According to r2SCAN meta-GGA, V_P⁰ (site 1 of 2) in ordered Rb0.5K1.5AuP in Pm, No. 6 (32-site supercell) (remark: doubtful: the moment doesn't fit the electron count, so bands are partly filled on this k-mesh) has a net spin magnetisation per cell of 0.793 μ_B and a maximum atom-resolved spin moment of 0.038 μ_B.

According to HSE06 hybrid DFT, the HfPtGe (001) surface in Pnma, No. 62 (15.3 Å thick film) (remark: doubtful: it includes the strain energy of another functional's geometry) has a surface energy of 2.33 J/m^2.

At the PBEsol+U level, Lu_Ca in scheelite-type calcium molybdate in I4_1/a, No. 88 (25% Lu-doped) shows a net spin magnetisation per cell of 1 μ_B and a maximum atom-resolved spin moment of 0.532 μ_B.

At the SevenNet-l3i5 (machine-learned potential) level, La3Ag2Al4 in C2/m, No. 12 shows a compression modulus of 52 GPa.

According to N12-SX, the (110) surface of Hg2STe in I-42d (4.4 Å film) has an electron affinity (EA) of 3.49 eV.

According to DFT (PBEsol), ordered Mg0.25Cd0.25Zn0.5Te in R3m, No. 160 has a directional harmonic mean hole mass ⟨1/m_h*⟩⁻¹ of 0.232 m_e, a Voigt–Reuss–Hill shear modulus of 16.95 GPa, a Young's modulus E in the Hill approximation of 44.98 GPa, a stiffness matrix element C11 of 68.87 GPa and a stiffness matrix element C12 of 30.69 GPa.

According to PBEsol+DMFT, gamma2-Mn5Al8 in R3m, No. 160 has a maximum long-time d-shell magnetic moment in the paramagnetic phase of 2.327 μ_B and a max. instantaneous d moment of 2.858 μ_B.

According to DFT-LDA, Hf2TiO6 in P4_2/mnm, No. 136 has a directional harmonic mean hole mass ⟨1/m_h*⟩⁻¹ of 2.086 m_e.

According to PET-MAD-S 1.6 (machine-learned potential), V_Ga⁰ in WNi6Ga in P4/mmm, No. 123 (32 atoms per supercell, pure elements as reference) has an E_f of 2.64 eV.

According to r2SCAN meta-GGA, Nb_Sn in magnesium tin nitride in Pna2_1, No. 33 (substitution level 1/8) has a substitution energy E_sub of -1.98 eV.

At the MACE-MPA-0 (machine-learned potential) level, ordered Ta0.5Nb0.5CrB2 in Cm, No. 8 shows a volume per atom of 10.0 Å³ per atom.

According to DFT (PBEsol), CsSrSbBr6 in P312, No. 149 has a Voigt–Reuss–Hill shear modulus of 3.28 GPa, a Young's modulus E in the Hill approximation of 8.86 GPa, a stiffness matrix element C11 of 18.96 GPa, a stiffness matrix element C12 of 12.46 GPa and a stiffness matrix element C13 of 7.54 GPa.

According to r2SCAN+rVV10, TaW6 in R-3 (remark: doubtful: it includes the strain energy of another functional's geometry) has a formation energy from the elements of -0.05 eV/atom.

According to r2SCAN meta-GGA, the ZrCu2Si2 (100) surface in I4/mmm, No. 139 (7.4 Å thick film) has a WF of 4.67 eV.

At the DFT (PBEsol) level, the (110) surface of ZrTiPd in I4mm (11.2 Å film) shows a surface energy of 1.96 J/m^2.

At the SCAN level, Sc6Zn6Sn2Si in C2/m, No. 12 shows a formation energy from the elements of -0.52 eV/atom.

According to r2SCAN meta-GGA, the Pt3AuZn4 (110) surface in P4/mmm, No. 123 (8.1 Å thick film) has a mean NN distance of 2.627 Å, a film thickness (nucleus to nucleus) of 6.335 Å and a shortest nearest-neighbor distance of 2.554 Å.

According to r2SCAN meta-GGA, In8Sn in I4/mmm, No. 139 has a unit cell dimension a of 9.693 Å, a lattice constant c of 5.079 Å, a ρ of 7.218 g/cm³, a mean NN distance of 3.224 Å and a shortest nearest-neighbor distance of 3.217 Å.

At the DFT (PBEsol) level, Co2PtPdSi2 in P-4m2, No. 115 shows a density of electronic states g(E) within roughly 0.4 eV on either side of the Fermi level of 0.647 states/eV per atom.

According to TM, Si_Ge in clinopyroxene magnesium metagermanate in C2/c, No. 15 (substitution level 1/8) (remark: doubtful: it includes the strain energy of another functional's geometry) has a substitution energy E_sub of -3.19 eV.

According to rVV10, ordered SnS1.2Se0.8 in C2/m, No. 12 has a formation energy from the elements of -0.41 eV/atom.

According to DFT-LDA, the (010) surface of Sc3Ga2N5 in Immm (8.9 Å film) has an IP of 4.51 eV.

At the rev-vdW-DF2 level, a freestanding sheet of Sn2PtS6 in C2/m, No. 12 (layer count 2) shows a calculated lowest direct bandgap of 1.787 eV.

According to r2SCAN meta-GGA, Cl substituting for Se (site 1 of 2) in MgAg2SiSSe3 in Cm (1 in 12) has a substitution energy E_sub of 0.28 eV.

According to rVV10, CdSbI in P2_1/m, No. 11 has an average layer spacing d_avg of 10.70 Å.

At the r2SCAN meta-GGA level, the (11-20) surface of Ba2TlPCl2 in P-6m2 (6.6 Å film) shows an electron affinity (EA) of 2.41 eV.

At the HSE06 hybrid DFT level, Ga2SiSe in I-42d, No. 122 shows a stiffness matrix element C44 of 47.12 GPa, a Poisson's ratio ν_H in the Hill approximation of 0.249, a longitudinal wave speed c_L in a polycrystal of 5.063 km/s, a transverse acoustic velocity v_T in polycrystalline form of 2.927 km/s and a Debye temperature from elastic constants of 339.4 K.

According to HSE06 hybrid DFT, the β-germanium nitride (10-10) surface in P6_3/m, No. 176 (13.9 Å thick film) has a surface energy of 1.85 J/m^2.

At the HISS level, the SnGe2 (001) surface in I4_1/amd, No. 141 (H-passivated thin film, t = 4.5 Å) shows a calculated energy gap of 3.31 eV.

According to DFT (PBEsol), La4Ag3AuSi4 in Imm2, No. 44 has a density of electronic states g(E) within roughly 0.4 eV on either side of the Fermi level of 0.517 states/eV per atom and a maximum zone-centre vibrational frequency of the computational cell of 301.2 cm⁻¹.

At the r2SCAN meta-GGA level, the (010) surface of KCNSe in Pbcm (13.4 Å film) shows a mean NN distance of 1.760 Å, a film thickness (nucleus to nucleus) of 12.55 Å and a shortest nearest-neighbor distance of 1.177 Å.

According to rVV10, Nb2Sn3S7Se3 in Cm, No. 8 has a formation energy from the elements of -0.64 eV/atom.